CHC(CH)N* → CHCCH* + N* on Mo(111) | RPBE//rev-vdW-DF2 (remark: not checked against measurements) | reaction energy relative to isolated adsorbed species, without coadsorbate interactions: -0.65 eV
holes self-trapped as a peroxide in the +2 charge state in amorphous gallium zinc oxide (Ga:Zn atomic ratio 1:1), within a few Å of an O site at the valence band maximum, originally coordinated to three Zn atoms at 1.90, 1.91 and 1.93 Å, Fermi level at the CBM, referenced to the defect-free film | HISS (remark: a learned potential made the glass; not checked against measurements, and a related check on crystals missed; one site in one model) | ΔE_f (charge +2): 5.31 eV
ScCl₂/Al₃Sc(111) with mixed Al/Sc termination | RPBE//rev-vdW-DF2 (remark: the same calculation in rev-vdW-DF2 missed its lab check) | E_form (ref. Sc(s), HCl(g), H₂(g)): -4.21 eV
hexagonal GaN, Ce substitutional on Ga (CeGa) | HSE06 | minimum Ce–N interatomic distance in charge state +1: 2.14 Å | Ce dopant offset from the lattice site at q = +1: 0.05 Å | minimum Ce–N interatomic distance in charge state 0: 2.25 Å | Ce dopant offset from the lattice site at q = 0: 0.02 Å